Simulation summary

- Sc2NbZn (P4/mmm), (110) surface, 6.5 Å film: r²SCAN+SOC γ_surf 1.33 J m⁻²
- TaMoSSe3 (#156), neutral tantalum interstitial (Ta_{i}), 48-site supercell: r²SCAN-L density of electronic states g(E) within roughly 0.4 eV on either side of the Fermi level 0.345 states/eV per atom
- RbScTl2I6 (rubidium scandium thallium iodide) (#146), lead substitutional on thallium (Pb_{Tl}) (site 1 of 2), 1 in every 6 substituted: r2SCAN meta-GGA maximum site-projected spin moment 0.647 μ_B
- FePSe (P21/c), Pb substituting for P, 1 in 12: WC computed occupied-unoccupied gap 0.000 eV
- W4Ir4MnCo7 intermetallic (#8), pair in the close arrangement: r²SCAN+rVV10 density of electronic states g(E) within roughly 0.4 eV on either side of the Fermi level 0.610 states/eV per atom, spin polarisation in the vicinity of the Fermi level -7.09 %, total spin magnetic moment of the cell 17.35 μ_B, maximum site-projected spin moment 3.185 μ_B
- V8Au intermetallic (#139), (110) facet, 18.8 Å thin film: vdW-DF3-opt1 density of electronic states g(E) within roughly 0.2 eV on either side of the Fermi level 1.256 states/eV per atom
- trigonal BaSi2 (P-3m1), neutral Ba-on-Si antisite, 54-atom cell: r2SCAN meta-GGA density of electronic states g(E) within roughly 0.4 eV on either side of the Fermi level 0.325 states/eV per atom
- TiV2WN2 (titanium vanadium tungsten nitride) (#44), (010) facet, 8.4 Å thin film: GGA-PBEsol γ_surf 2.26 J m⁻²
- Rb2InBr5 (rubidium indium bromide) (#123): PBEsol+D3 atomic volume 36.9 A^3/atom
- Ti4AuAsN2 (P-6m2), P substituting for As, 1 in 4: r²SCAN+SOC substitutional energy -0.54 eV
- cubic tin telluride: r²SCAN+rVV10 bulk modulus K 47 GPa [measured: bulk modulus 42 GPa (NaCl type, mean cation polyhedral modulus, equals crystal's by symmetry)]
- ZrVTe4, sheet: GGA-PBEsol lattice parameter a 3.713 Å, lattice constant b 6.396 Å, geometric thickness (center to center of the outermost atoms) 3.668 Å
- ScAgGe (scandium silver germanide) (#187), aluminum substitutional on germanium (Al_{Ge}), 1 in every 12 substituted: r²SCAN+SOC (remark: doubtful: it includes the strain energy of another functional's geometry) substitutional energy 0.11 eV
- Pd11SiIn4 (#5), pair in the far arrangement: GGA-PBEsol density of electronic states g(E) within roughly 0.4 eV on either side of the Fermi level 0.411 states/eV per atom
- RhPtAg intermetallic (#129): HSE06 hybrid DFT formation energy from the elements -0.03 eV atom⁻¹
- Ti3Ta3V2C4 (titanium tantalum vanadium carbide) (#156), hafnium substitutional on tantalum (Hf_{Ta}) (site 2 of 3), 1 in every 12 substituted: r2SCAN meta-GGA (remark: doubtful) total spin magnetic moment of the cell 14.96 μ_B